We ran MACE-MPA-0 (machine-learned potential) on iron substituting for vanadium (site 4 of 5) in AuV12Si3 [#47] (substitution level 1/24) and found that its substitution energy E_sub is 0.18 eV.
When tin substituting for aluminum in AlNb2C MAX phase [#194] (substitution level 1/8) is calculated with BEEF-vdW (remark: doubtful: it includes the strain energy of another functional's geometry), the substitution energy E_sub is 0.43 eV.
When phosphorus substituting for sulfur in SnS2 [#12] (substitution level 1/24) is calculated with r2SCAN+D3(BJ), the substitution energy E_sub is 1.94 eV.
When yttrium substituting for chromium in hexagonal CrSi2 (substitution level 1/9) is calculated with MACE-MPA-0 (machine-learned potential), the substitution energy E_sub is 2.69 eV.